DFT results

Q: What does r²SCAN give for an O atom (bonded to 1 In, 1 Ga and 1 Zn; 3.35 Å from the defect) at an O vacancy holding one H (charge +1; as H on metal; the missing O was bonded to 1 In, 2 Ga and 1 Zn; nearest metals Ga at 1.9 Å, Zn at 2.1 Å, In at 2.3 Å, Ga at 2.5 Å and Ga at 2.9 Å) in non-crystalline InGaZnO4 (remark: not checked against measurements; a learned potential made the glass; without the cell's charged background, about 0.2 eV higher per unit of positive charge; with the core hole its sign may differ)?
A: The O 1s binding energy shift without final-state effects, relative to the O average in the defect-free film is -0.11 eV and the O 1s BE shift (initial state only, same atom, defective minus pristine) is 0.10 eV.

Q: What does transition-state theory on rev-vdW-DF2//r2SCAN+rVV10 give for the reaction [C2H3O2]* + Ru(EtCp)2 → EtCp* + [C2H3O2]Ru(EtCp) (Ru(EtCp)2 = bis(ethylcyclopentadienyl)ruthenium) at a full inhibitor layer of acetic acid (bound by AcOH + OH* → C2H3O2* + H2O; 3.4 per nm²), less one molecule per cell, on amorphous WO3 with 4.1 OH per nm² (a model of tungsten's native oxide) (1.46 nm² cell, gas at 10 Pa) (remark: not checked against measurements; a higher saddle may lie on the way; an inhibitor lifts off the surface, over an unknown barrier; from a constrained structure, not a true saddle; its electronic state is in doubt; may be too low, as electrons probably enter the slab's coarsely sampled conduction band; one patch of a glass that a learned potential made; with estimated vibrations)?
A: The base-10 logarithm of the per-site net rate in s⁻¹ at 150 °C, assuming no competing reactions is -31.3, the base-10 logarithm of the per-site net rate in s⁻¹ at 250 °C, assuming no competing reactions is -24.7 and the base-10 logarithm of the per-site net rate in s⁻¹ at 350 °C, assuming no competing reactions is -20.2.

Q: What does r²SCAN give for an In atom (bonded to 6 O; 3.96 Å from the defect) at interstitial H (charge -1; as H on metal; nearest metals In at 1.9 Å, In at 2.0 Å, In at 2.7 Å, In at 2.9 Å and In at 3.4 Å) in amorphous In-Zn-O with In:Zn = 5:1 (remark: such values missed their lab check, which had only other elements; a learned potential made the glass; usually not the lowest form at this charge; includes a lasting rearrangement of the glass)?
A: The ¹¹⁵In quadrupolar coupling constant C_Q is 241 MHz and the electric field gradient asymmetry parameter is 0.53.

Task: estimate the GGA-PBEsol result for polar o-Hf0.5Zr0.5O2 co-doped on the cation sublattice with Al (3.12%) and Ta (3.12%) (fully relaxed Hf15Zr15AlTaO64 supercell, one special quasi-random structure) (remark: not checked against measurements).
Answer: a-axis lattice constant 5.240 Å, b-axis lattice constant 5.017 Å and unit-cell parameter c 5.045 Å

Q: What does LDA on rescaled PBEsol geometries give for the open step along [11-2] on the (111) surface of Cu (space group Fm-3m) (unreconstructed, one layer high, from the vicinal (132) surface with terraces 5.0 Å wide) (remark: such dipoles came out smaller than the few measured ones)?
A: The dipole moment per step-edge period μ_step (positive for a work function decrease) is 0.244 D.

Q: What does harmonic transition-state theory on r2SCAN+rVV10//rev-vdW-DF2 give for the reaction Ru(acac)* + O* → Ru(CH3C(O)CHC(CH2)O)* + OH* on Ru(10-11) (acac: acetylacetonate) (remark: the same calculation in rev-vdW-DF2 missed its lab check on barriers; close to its periodic image, so may depend on the cell's size; the barrier may be too low, as DFT didn't follow the whole path)?
A: The base-10 logarithm of the per-site forward rate constant in s⁻¹ at 200 °C and unit coverages is 1.3, the base-10 logarithm of the per-site forward rate constant in s⁻¹ at 300 °C and unit coverages is 3.3 and the base-10 logarithm of the per-site forward rate constant in s⁻¹ at 400 °C and unit coverages is 4.7.

Q: What does rev-vdW-DF2 give for a stack of MoS2, WS2 and MoS2 (bottom to top) in AbA BcB CbC stacking (sites lettered from the bottom, anions in capitals, strained to a common lattice) (remark: not checked against measurements)?
A: The a-axis lattice constant is 3.166 Å, the interlayer adhesion energy per interface is 22.56 meV/Å^2, the electrostatic potential difference (vacuum above minus vacuum below) is -60.5 mV and the 2D electric polarization along the upward surface normal is -0.536 pC/m.

Q: What does r2SCAN+rVV10 give for Ca-doped polar orthorhombic ZrO2 (Pca2₁) with Ca on 3.12% of cation sites and charge-compensating vacancies on 1.56% of O sites ((111) film, equibiaxial strain +3%, one SQS realization, cell contents Zr31CaO63)?
A: The V per cation is 35.10 Å3, the average polar anion displacement relative to the fluorite structure is 0.223 Å and the in-plane film stress, averaged over the two in-plane directions (tensile > 0) is 7.6 GPa.

Task: estimate the r2SCAN + Landauer transport result for N occupying an interstitial site at the CsCl-type RuAl Σ5 (210)/[001] symmetric tilt grain boundary (with 2.51 solute atoms per square nanometre) (remark: this method missed its lab check on pure metals' clean boundaries; may not be converged).
Answer: segregation-induced change in GB specific resistance 0.61 fΩ m², resistance–area product (RA) 2.41 fΩ m², mean electron reflection probability 76.4 % and conductance per area from the Landauer formula 0.3163 ×10¹⁵ S/m²

Task: estimate the rev-vdW-DF2//r2SCAN+rVV10 result for the reaction C (adatom) + Si (top layer) → C (top layer) + Si (adatom) (incorporation of an adatom) on bare silicon (001) wafer surface, 2×1 reconstructed (2.36 nm² supercell) (remark: not checked against measurements).
Answer: E_incorp (negative if energetically favourable) -0.64 eV

Q: What does rev-vdW-DF2 on r2SCAN+rVV10 geometries give for one CH4 molecule in a-SiOCN (11 at.% H, Si40O40N18C10H14 supercell) (at one cell's bottleneck, in a ring of 8 Si, 1 C, 2 N and 5 O atoms, centred 2.04 Å from the nearest atom of the undisturbed glass, closest contact H to H 1.89 Å) (remark: not checked against measurements; the glass is a bond-switching model)?
A: The E_TS − E_gas for permeation (TS: highest point of the easiest path through the glass, gas: free-gas reference state) is 0.64 eV and the bottleneck energy of the easiest diffusion path through the glass, relative to the most stable site is 0.95 eV.

Q: What does PBE0-D3(BJ)//ωB97X-D3(BJ) give for the gas-phase dissociative ionization e⁻ + SnCl2(NMe3) → SnCl2 + NMe3⁺ + 2 e⁻ (remark: not checked against measurements)?
A: The thermodynamic threshold energy at 0 K is 8.70 eV.

Q: What does PBEsol on HSE06 geometries give for an interstitial Ru atom in diamond cubic Si (space group Fd-3m, no. 227) (charge -1, spin 1/2, about D2d symmetry, nucleus: Ru with 10 Si at 2.44 to 2.73 Å, part of the defect and with the most spin)?
A: The local spin population from Voronoi analysis is 0.372 electrons.

Task: estimate the HSE06 on r2SCAN geometries result for Y-doped In2O3 (Ia-3, 9.5×10²⁰ cm⁻³, 3.12% of In sites substituted) (ordered array of neutral impurities, 6 nearest-neighbor O, pure host's r2SCAN lattice, local symmetry 2, spin-orbit coupling neglected) (remark: not checked against measurements; another form is close in energy, and other methods may prefer it).
Answer: E_V(doped) − E_V(undoped) with the host cores aligned -0.014 eV, spectral weight retained by the valence band edge 97 %, yttrium character of the valence band edge 0.2 %, CBM shift upon doping, with host-core alignment 0.097 eV, conduction-band-edge spectral weight after doping 97 % and Y character of the CBM 0.7 %

Q: What does r2SCAN ΔSCF on r2SCAN+rVV10 geometries give for an N atom (in C8H24N4Ta; bonded to 2 C and Ta; N-C 1.44 to 1.46 Å, N-Ta 2.04 Å) of reacted Ta(NMe2)5 (split into C8H24N4Ta (on Si and Ti) and C2H6N (on Ti)) on clean (001)-oriented C54 TiSi2 surface (θ = 0.64 nm⁻²) (remark: its lab check passed, but had no case like this; the thin slab distorts; the surface is metastable, as it has a lower form; other products may be lower)?
A: The binding energy E_b of the nitrogen 1s level with respect to the Fermi energy after calibration to one experimental line is 398.37 eV.

Q: What does ωB97M-V/SMD//B3LYP-D4 with no outer waters give for the aqueous conversion of [Cd(NO3)2(H2O)4] (pentagonal bipyramidal, singlet, ligand bound by 3 O) to [Cd(NO3)2(H2O)2] (octahedral, singlet, ligand bound by 4 O) (balanced by liquid water; ligand, in any protonation state: nitrate) (remark: not checked against measurements)?
A: The standard ΔG at 25 °C is 7.8 kJ mol⁻¹.

Q: What does PW6B95-D3(BJ)//ωB97X-D3(BJ) give for the gas-phase protolysis TaBr5 + HI → TaBr4I + HBr (remark: the same calculation in ωB97M-V missed its lab check on activation energies)?
A: The activation enthalpy ΔH‡ at 298 K for the singlet pathway from isolated reactants is 12.4 kJ mol⁻¹.

Task: estimate the DFT-LDA result for a SrHfO3-based perovskite alloy with 1 Ta on the Hf sublattice and 1 N on the O sublattice per 8 formula units (lowest-energy configuration found, zero stress, space group P1, pseudocubic axes with a ≤ b ≤ c) (remark: not checked against measurements; includes local shifts around the defects).
Answer: mean polar displacement Δ_Hf along a 0.003 Å, avg. Hf polar shift ∥ b 0.003 Å and mean Hf polar displacement along the c axis 0.005 Å

Task: estimate the r2SCAN ΔSCF on r2SCAN+rVV10 geometries result for an Al atom (in CH3AlCl; bonded to Cl and C, and to O and 2 Ir of the surface) of reacted AlMe2Cl (split into CH3AlCl (on Ir and O) and CH3 (on O)) on Ir(111)-(2×2) with 0.25 ML of O in fcc sites (θ = 0.98 nm⁻²) (remark: not checked against measurements; other products may be lower).
Answer: Al 2p3/2 core-level shift with respect to Al bound to 2 C and Cl in gaseous dimethylaluminum chloride, after addition of the adsorbate-free surface work function -1.29 eV, initial-state part of the Al 2p3/2 shift (relative to Al bonded to 2 C and Cl in gaseous AlMe2Cl, after adding the adsorbate-free surface's work function) 1.50 eV and final-state (screening) part of the Al 2p3/2 shift (relative to Al bonded to 2 C and Cl in gaseous AlMe2Cl, after adding the adsorbate-free surface's work function) -2.79 eV

Task: estimate the optB86b-vdW result for a 4-layer stack of GaS in AbbA BccB CaaC AbbA stacking (anion positions in capital letters, lowest atomic plane first) (remark: not checked against measurements).
Answer: mean on-site electrostatic potential of layer 2 with respect to that of layer 1 (layers labeled from the bottom) -8.4 mV, mean on-site electrostatic potential of layer 3 with respect to that of layer 2 (layers labeled from the bottom) -16.0 mV and mean on-site electrostatic potential of layer 4 with respect to that of layer 3 (layers labeled from the bottom) -23.4 mV

Task: estimate the PBEsol on rescaled r2SCAN geometries result for a neutral N-site vacancy in NNb2 (space group P-31m, no. 162) (lowest-energy V_N site, Δμ_N = 0 relative to the elemental phase) (remark: not checked against measurements).
Answer: E_f 3.8 eV

Task: estimate the ωB97M-V/C-PCM//B3LYP-D4 result for the aqueous wet-etch step in which NH3 breaks the Si-Cl bond of Si(SiH3)3-Cl (a cluster model for silicon previously etched with a halogen) (extra explicit waters: 3, etchant: 1 M, mechanism: associative) (remark: this method missed its lab check; rough, as its top isn't a saddle).
Answer: Gibbs free energy barrier at 25 °C (largest rise from the reactants or any preceding minimum) 44.2 kJ mol⁻¹ and log10 of the Eyring rate constant per bond (s⁻¹) at 25 °C and 1 M etchant 5.1

Task: estimate the GGA-PBEsol result for FeB-type HfSi (remark: not checked against measurements).
Answer: total Fermi surface area, summed over both spins 10.0 Å⁻², average carrier speed at the Fermi level 5.43 ×10⁵ m/s and Fermi-level DOS per atom 0.199 states/(eV atom)

Q: What does LC-ωPBE-D3(BJ)/SMD//B3LYP-D4 give for Si–Si bond rupture by HCl in an aqueous medium for silicon modeled as SiH3-SiH3 (3 extra explicit H2O, [preassociated etchant] = 1 M, direct route, no adduct) (remark: this method missed its lab check)?
A: The reactant-complex free energy at 25 °C, referenced to the free reactants is 27.7 kJ mol⁻¹ and the Gibbs energy of the transition state relative to the separated reactants (Si-Cl forms, Si-Si breaks and H transfer, 25 °C) is 140.3 kJ/mol.